According to r²SCAN, Ga1 La3 O6 in Cmc2₁, orthorhombic has an electrons per atom (filled shells, Ga 4p) of 0.8, a band centre from the valence band top (filled shells, Ga 4p) of -2.54 eV, an electrons per atom (filled shells, O 2p) of 4.8 and a band centre from the valence band top (filled shells, O 2p) of -1.29 eV.